Computed values

HISS predicts that the Cr7Nb6(10-11) surface (R-3m) (film thickness 4.2 Å) has an average DOS within approximately ±0.2 eV of the Fermi level of 0.772 states/eV per atom.

rev-vdW-DF2 predicts that a sheet of VS2 (Cmce) (1 layer) has a cleaving energy of 0.4 J/m2.

DD-r2SCANH gives N substituting for O in Cs2UO2Cl4 (C2/m) (25% N) a calculated ε(lowest unoccupied) − ε(highest occupied) of 4.161 eV, a net spin magnetization integrated over the cell of 1 μB and a maximum local spin moment of 0.528 μB.

DFT-LDA gives a Sn dopant on an Al site (SnAl) in Al2GaInN4 (I-42m) (1 of 8 replaced) (remark: doubtful: it includes the strain energy of another functional's geometry) an energy of substitution of 4.6 eV.

r2SCAN+D3(BJ) predicts that Zn2Ca3Ge4 (C2/m) has a mean atomic volume of 21 Å^3/atom.

DFT-LDA gives a Ba dopant on a Ca site (BaCa) (18-fold site) in In4Mg7Ca3 (P-1) (1 of 6 replaced) (remark: doubtful: it includes the strain energy of another functional's geometry) an energy of substitution of 0.0 eV.

LAK predicts that the cubic boron arsenide(110) surface (F-43m) (film thickness 6.8 Å) has an EA of 4.7 eV.

WC predicts that a W dopant on an Y site (WY) in yttrium hexaboride (YB6) (Pm-3m) (1 of 4 replaced) has an average DOS within approximately ±0.4 eV of the Fermi level of 0.188 states/eV per atom.

HSE predicts that a neutral Cr-on-Mg antisite in MgScCrS4 (Imma) (28-atom cell) has a calculated maximum gap around the Fermi energy of 1.308 eV, a calculated ε(lowest unoccupied) − ε(highest occupied) of 1.308 eV, a net spin magnetization integrated over the cell of 16 μB and a maximum local spin moment of 3.456 μB.

PET-OMat-S (machine-learned potential) predicts that Sn substituting for Al (site 4 of 6) in GaAl3As4 (R3m) (1 in 18) has an energy of substitution of 1.3 eV.

r²SCAN gives CaIn2Te3S (C2) (remark: doubtful) a m_e* of 0.30 m_0.

mBEEF gives Y substituting for Nb in B-Nb2O5 (C2/c) (8.33% Y) a net spin magnetization integrated over the cell of 2 μB and a maximum local spin moment of 0.687 μB.

r²SCAN predicts that Y2LuAlO6 (R-3) has a unit cell dimension a of 5.607 angstrom and a unit-cell edge length c of 13.34 angstrom.

HISS predicts that the SnZr2(100) surface (Pnma) (film thickness 11.8 Å) has an average DOS within approximately ±0.2 eV of the Fermi level of 0.708 states/eV per atom.

GGA-PBEsol predicts that a neutral Al monovacancy (VAl) (14-fold site) in Al4NiIrRu2 (R-3m) (32-atom supercell, elemental reference states) has a ΔE_f of 4.0 eV.

GGA-PBEsol predicts that the YGeS(100) surface (P4/nmm) (film thickness 11.2 Å) has an average DOS within approximately ±0.2 eV of the Fermi level of 0.377 states/eV per atom.

HISS predicts that the (001) surface of Sn3Se4 (C2/m) (6.2 Å film) has a calculated direct gap E_g,dir of 2.060 eV.

HSE gives the KRbS(110) surface (Pnma) (film thickness 10.6 Å) an ionization energy of 3.5 eV.

HSE gives a (110) film of GdCrO4 (about 10 Å thick, with Se for the outermost O) a total magnetic moment per atom of 1.4 Bohr magnetons per atom.

r²SCAN gives Bi3Sb2Se2 (P-1) an average DOS within approximately ±0.4 eV of the Fermi level of 0.299 states/eV per atom.

r2SCAN-L predicts that a neutral Au monovacancy (VAu) in BiAuSr (P63mc) (24-atom supercell, elemental reference states) (remark: doubtful: it includes the strain energy of another functional's geometry) has a ΔE_f of 0.3 eV.

PET-OMAD-S+D3(BJ) (machine-learned potential) predicts that a Cd dopant on a Zn site (CdZn) in ZnCu2SiSTe3 (Cm) (1 of 4 replaced) has an energy of substitution of 0.1 eV.

r2SCAN+SOC gives the (11-20) surface of ZrPdAg (P63/mmc) (9.4 Å film) an electron work function of 4.1 eV.

r²SCAN predicts that the SnPbTe2(11-20) surface (R-3m) (film thickness 6.7 Å) has an electron work function of 4.3 eV.

GGA-PBEsol gives AlCuRh2 (Fm-3m) a mean atomic volume of 13 Å^3/atom.

MACE-MPA-0 (machine-learned potential) gives OsV (Pm-3m) a mean atomic volume of 14 Å^3/atom.

r²SCAN gives the GaBa4(001) surface (I4/m) (film thickness 12.5 Å) an electron work function of 2.4 eV.

HSE gives Sn substituting for Pb in PbTi3O7 (P21/m) (1 in 4) a unit cell dimension a of 6.585 angstrom, a lattice constant b of 3.787 angstrom, a unit-cell edge length c of 10.75 angstrom, a doped-site bond distance d_avg, averaged over the 5 nearest neighbours of 2.409 angstrom and a lattice volume change on a per-atom basis of -0.408 %.

mBEEF gives Ni5PdTe8 (F-43m) (remark: doubtful: it includes the strain energy of another functional's geometry) a formation energy per atom of -0.3 eV/atom.

HSE gives cadmium cyanamide (CdCN2) (R-3m) a calculated direct gap E_g,dir of 3.675 eV.

HSE predicts that Ge5Se5S (Cm) (remark: doubtful: it includes the strain energy of another functional's geometry) has a ΔH_mix relative to Ge5Se6 (C2/m) and Ge5S6 (C2/m) of -1.890 meV per atom.

r²SCAN gives the Co3MnB2(110) surface (Fmm2) (film thickness 3.6 Å) a ⟨d_NN⟩ of 1.965 angstrom, a distance between the top and bottom atomic planes of the slab of 2.421 angstrom and a minimum atomic pair distance r_min of 1.786 angstrom.